SbS2 [P-1] by r²SCAN+rVV10 -> formation energy per atom -0.24 eV per atom
Sr6Ti5IrV11MoO48 [P1] by r²SCAN -> calculated energy band gap 1.24 eV
MgCdGe2N4 [Pc] by HSE06+D3 -> formation energy per atom -0.41 eV per atom
neodymium iron garnet (Nd3Fe5O12) by r²SCAN+U (remark: 4f levels left out) -> calculated energy band gap 2.15 eV
Zn4Ta2O9 [P-3c1] by HSEsol -> formation energy per atom -2.23 eV per atom
Co3In6Te [I4/mmm] by r²SCAN -> K0 65 GPa
Mg2ZnSeS2 [Cmc21], (110) surface by r²SCAN -> E_surf 0.50 J/m^2
Zr2CrAl3 [R-3m] by r²SCAN -> magnetic moment 0.00 μB per atom
Co2NbGe [Fm-3m] by r²SCAN -> density ρ 8.99 g/cm³, decomposition energy ΔEd (compound minus competing phases) 186 meV/atom, cohesive energy Ec 5.12 eV per atom, electronic DOS g(EF) 0.30 per eV per atom
LaNi5 (lanthanum pentanickel) [P6/mmm] by DFT-LDA -> density ρ 9.06 g/cm³, decomposition energy ΔEd (compound minus competing phases) -25 meV/atom, electronic DOS g(EF) 1.28 per eV per atom [measured: density = 8.3 g/cm³]
Cu9O2 [C2/m] by SCAN -> formation energy per atom -0.17 eV per atom
UAl3 [Pm-3m] by r²SCAN -> r.m.s. velocity on the Fermi surface 5.92 10⁵ m/s, a-axis plasma frequency 4.83 eV, plasma frequency along the b axis 4.83 eV, c-axis plasma energy ħω_p 4.83 eV